DFT results

crystal, space group, method, Poisson's ratio (Hill), polycrystalline longitudinal elastic wave velocity v_l [km/s], polycrystalline shear wave velocity [km/s], θ_D^el [K]
cubic Ta₃As, Pm3̄n, HSEsol, 0.292, 4.779, 2.589, 338.3
cubic Ba₄As, Pm3̄m, HSE06, 0.250, 2.882, 1.664, 142.8